{"compound": "LaYGa2O6", "space_group": "R32", "system": "external pressure of 5 GPa", "method": "DFT (PBE)", "V/N [Å³ per atom]": 11.5}
{"compound": "ordered Ge1.5Si1.5N4", "space_group": "R3", "system": "-3.6% [0001] uniaxial strain", "method": "DFT (PBEsol)", "electron band mass [m0]": 0.40}
{"compound": "BaSrAl8", "space_group": "Cmmm", "method": "PBE+D3(BJ)", "calculated bandgap [eV]": 0.00}
{"compound": "β-quartz silicon(IV) oxide", "experiment": "SiO2 (phase not stated): formation enthalpy -911 kJ/mol", "method": "DFT (PBEsol)", "E_f [eV/atom]": -2.88}